DFT results

With r2SCAN, we obtain for Mg6TiO8 in Fm-3m a density of 3.57 g/cm³, an energy above competing phases of 32 meV/atom and a cohesive energy of 5.54 eV/atom.
Calculations on LaBi5O9 in Cm with r2SCAN+rVV10 yield a density of 8.89 g/cm³, an energy above competing phases of 73 meV/atom and a cohesive energy of 4.54 eV/atom.
With r2SCAN, we obtain for ScZr6N8 in Fm-3m a density of 6.25 g/cm³, an energy above competing phases of 28 meV/atom, a cohesive energy of 7.00 eV/atom and a states at Fermi level of 0.16 per eV per atom.
With r2SCAN, we obtain for KBaCoH6 in F-43m a density of 3.37 g/cm³, an energy above competing phases of -49 meV/atom and a cohesive energy of 2.87 eV/atom.
Calculations on RbOH in P21/m with r2SCAN yield a density of 3.38 g/cm³, an energy above competing phases of 16 meV/atom and a cohesive energy of 3.37 eV/atom. Experiment gives it a density of 3.203 g/cm³ (284 K).
Calculations on YZr4N4 in I4/m with r2SCAN yield a density of 6.71 g/cm³, an energy above competing phases of 37 meV/atom, a cohesive energy of 6.85 eV/atom and a states at Fermi level of 0.33 per eV per atom.
Calculations on FeSi2 in Fm-3m with r2SCAN yield a density of 4.80 g/cm³, an energy above competing phases of 205 meV/atom, a cohesive energy of 4.75 eV/atom and a states at Fermi level of 0.76 per eV per atom. In experiments on FeSi2 (β, Cmce), the density is 4.93 g/cm³ (300 K).
With r2SCAN, we obtain for Li6O(PO4)Cl in F-43m a density of 2.26 g/cm³, an energy above competing phases of 5 meV/atom and a cohesive energy of 4.54 eV/atom.